First-principles data

Task: estimate the harmonic transition-state theory on r2SCAN+rVV10//rev-vdW-DF2 result for the reaction SiN* → N* + Si* on Ru/Si-terminated CsCl-type RuSi(110) (remark: the same calculation in rev-vdW-DF2 missed its lab check on barriers; the saddle has no imaginary mode on a rigid slab).
Answer: log10 of the forward rate constant in s⁻¹ (200 °C) -0.8, log10 of the forward rate constant in s⁻¹ (300 °C) 1.6, log10 of the forward rate constant in s⁻¹ (400 °C) 3.2 and log10 of the backward rate constant in s⁻¹ (300 °C, per site at unit coverages) 7.7

Q: What does harmonic transition-state theory on r2SCAN+rVV10//rev-vdW-DF2 give for the reaction Ru(tmm)(CO)3* → Ru(CO)3* + tmm* on Ru(0001) precovered with 1.9 tmm per nm² (1.59 nm² cell, tmm: trimethylenemethane) (remark: the same calculation in rev-vdW-DF2 missed its lab check on clean surfaces' barriers; DFT didn't follow the whole path; may be too fast, as any rise to the separated fragments isn't counted)?
A: The log10 of the forward rate constant in s⁻¹ (200 °C) is 0.0, the log10 of the forward rate constant in s⁻¹ (300 °C) is 2.2, the log10 of the forward rate constant in s⁻¹ (400 °C) is 3.8 and the log10 of the reaction probability per collision from the gas (300 °C, if the layer doesn't block it) is 0.0.

Q: What does harmonic transition-state theory on RPBE//rev-vdW-DF2 give for the adsorbate reaction HCl* + O* ⟶ OH* + Cl* on the (111) surface of rhodium (remark: no saddle, as the path falls straight to the products)?
A: The log10 of the forward rate constant in s⁻¹ (200 °C, per site at unit coverages) is 11.0, the log10 of the forward rate constant in s⁻¹ (300 °C, per site at unit coverages) is 11.0, the log10 of the forward rate constant in s⁻¹ (400 °C, per site at unit coverages) is 11.0 and the log10 of the backward rate constant in s⁻¹ (300 °C, per site at unit coverages) is 4.6.

Q: What does harmonic transition-state theory on r2SCAN+rVV10//rev-vdW-DF2 give for the surface reaction MoNF3(ads) + H(ads) → MoNF2(ads) + HF(ads) on Mo/N-terminated β-Mo2N(001) (remark: the same calculation in rev-vdW-DF2 missed its lab check on barriers)?
A: The log10 of the forward rate constant in s⁻¹ (200 °C, per site at unit coverages) is -12.7, the log10 of the forward rate constant in s⁻¹ (300 °C, per site at unit coverages) is -8.0, the log10 of the forward rate constant in s⁻¹ (400 °C, per site at unit coverages) is -4.7 and the log10 of the backward rate constant in s⁻¹ (300 °C, per site at unit coverages) is 10.1.

Q: What does harmonic transition-state theory on optB88-vdW//rev-vdW-DF2 give for the reaction TiCpCl* → Ti(Cp)* + Cl* on Al-terminated Al3Ti(110) (remark: the same calculation in rev-vdW-DF2 missed its lab check on barriers)?
A: The log10 of the forward rate constant in s⁻¹ (200 °C) is 9.0, the log10 of the forward rate constant in s⁻¹ (300 °C) is 9.7, the log10 of the forward rate constant in s⁻¹ (400 °C) is 10.2 and the log10 of the backward rate constant in s⁻¹ (300 °C, per site at unit coverages) is 10.4.

Task: estimate the harmonic transition-state theory on RPBE//rev-vdW-DF2 result for dissociation of adsorbed SiCl2CH3 into adsorbed SiClCH3 and an adsorbed Cl atom on Si-terminated IrSi(011) (axes b < a < c).
Answer: log10 of the forward rate constant in s⁻¹ (200 °C) 12.1, log10 of the forward rate constant in s⁻¹ (300 °C) 12.2, log10 of the forward rate constant in s⁻¹ (400 °C) 12.2 and log10 of the backward rate constant in s⁻¹ (300 °C, per site at unit coverages) 6.5

Task: estimate the harmonic transition-state theory on RPBE//rev-vdW-DF2 result for the reaction Mo((CH3)3CN)2(N(CH3)2)2* → Mo((CH3)3CN)2(N(CH3)2)* + N(CH3)2* on Mo(321).
Answer: log10 of the forward rate constant in s⁻¹ (200 °C) 6.0, log10 of the forward rate constant in s⁻¹ (300 °C) 6.9, log10 of the forward rate constant in s⁻¹ (400 °C) 7.6, log10 of the backward rate constant in s⁻¹ (300 °C, per site at unit coverages) -17.4 and log10 of the reaction probability per collision from the gas (300 °C) -9.3

Task: estimate the harmonic transition-state theory on r2SCAN+rVV10//rev-vdW-DF2 result for the conversion of hexafluoroacetylacetonate and CH3OH to hexafluoroacetylacetone (enol) and CH3O on iridium (111) (all species adsorbed) (Hhfac: hexafluoroacetylacetone (enol), hfac: hexafluoroacetylacetonate) (remark: the same calculation in rev-vdW-DF2 missed its lab check on barriers; a lower minimum lies just before the saddle).
Answer: log10 of the forward rate constant in s⁻¹ (200 °C, per site at unit coverages) 11.0, log10 of the forward rate constant in s⁻¹ (300 °C, per site at unit coverages) 11.3 and log10 of the forward rate constant in s⁻¹ (400 °C, per site at unit coverages) 11.5